Calculated properties

The point defect Sn_As in In4NP2As [Pm] (1 out of 4) was studied in DFT (r2SCAN), where its substitution energy equals 1.81 eV. Within TM, the point defect Ge_In (next to 4 P) in In4NP3 [Amm2] (1 out of 16) (remark: doubtful: it includes the strain energy of another functional's geometry) is found to have a substitution energy of -0.55 eV. The point defect Ru_Ti in Pb2TiNbO6 [P4/mmm] (1 out of 4) was studied in DFT (PBEsol), where its substitution energy equals 5.29 eV. Within r²SCAN+rVV10, the point defect Pb_Si in V3Mn4Si [R-3m] (1 out of 4) (remark: doubtful: it includes the strain energy of another functional's geometry) is found to have a substitution energy of 3.80 eV. Within DFT (PBEsol), Cr substituting for Mo in MoP2 [Cmc21] (1 in 12) is found to have a substitution energy of 0.55 eV. Within DFT (r2SCAN), Te substituting for P in Ga3AlP2Sb2 [C2] (1 in 8) (remark: doubtful) is found to have a substitution energy of 1.27 eV. The point defect Te_Cu in Ca2CuO3 [Immm] (1 out of 5) was studied in r²SCAN+SOC (remark: doubtful: it includes the strain energy of another functional's geometry), where its substitution energy equals 1.65 eV. Al substituting for Co in CoAuSn6 [R-3] (1 in 4) was studied in hybrid DFT (HSE06) (remark: doubtful), where its substitution energy equals 0.17 eV. The point defect Y_La in La2AuZnSi2 [P-6m2] (1 out of 8) was studied in hybrid DFT (HSE06), where its substitution energy equals 0.17 eV. Within r²SCAN+rVV10, the point defect Cl_Br (4-fold site) in CsPbBr3 [Cmcm] (1 out of 18) is found to have a substitution energy of -0.24 eV. The point defect W_Ga in zincblende GaAs [F-43m] (1 out of 16) was studied in DFT (PBEsol), where its substitution energy equals 3.64 eV. Au substituting for Pd in VPdNi4 [F-43m] (1 in 4) was studied in vdW-DF3-opt2, where its substitution energy equals 0.26 eV.